Calculations on the 99Ru Mössbauer resonance in triclinic AgRuH$_2$Cl$_8$ (P-1) with r2SCAN+rVV10 yield an isomer shift against Ru metal (Ru) of -0.22 mm/s, a quadrupole coupling (Ru) of 0.27 mm/s, a field gradient Vzz (Ru) of 3.48 ×10²¹ V/m² and a field gradient's asymmetry (Ru) of 0.42.
Calculations on the 99Ru Mössbauer spectrum of RuRh3 (P4/mmm) with r²SCAN yield an isomer shift against Ru metal (Ru) of -0.03 mm/s, a quadrupole coupling (Ru) of -0.07 mm/s, a field gradient Vzz (Ru) of -0.95 ×10²¹ V/m² and a field gradient's asymmetry (Ru) of 0.00.
With r²SCAN, we obtain for the 99Ru Mössbauer spectrum of Y2RuIr3P4 (P-4m2) an isomer shift against Ru metal (Ru) of -0.53 mm/s, a quadrupole coupling (Ru) of -0.44 mm/s, a field gradient Vzz (Ru) of -5.70 ×10²¹ V/m² and a field gradient's asymmetry (Ru) of 0.00.
Calculations on the 99Ru Mössbauer spectrum of Na3Mg2RuO6 (C2/m) with r²SCAN yield an isomer shift against Ru metal (Ru) of 0.06 mm/s, a quadrupole coupling (Ru) of 0.14 mm/s, a field gradient Vzz (Ru) of 1.76 ×10²¹ V/m² and a field gradient's asymmetry (Ru) of 0.49.